DFT results

Formula, Symmetry, System, Functional, Remark, Result
GdCo5, P6/mmm, "La substituting for Gd, 1 in 6", DFT-PBEsol, not the ground state, cell parameter a 4.871 Å; lattice parameter c 3.897 Å; avg. dopant–NN distance (18 neighbors) 3.062 Å; lattice volume change on a per-atom basis 0.871 %
Cu2 In1 O4 Sc1, "P-3m1, No. 164", -, DFT-PBE, -, cell parameter a 3.289 Å; lattice parameter c 11.62 Å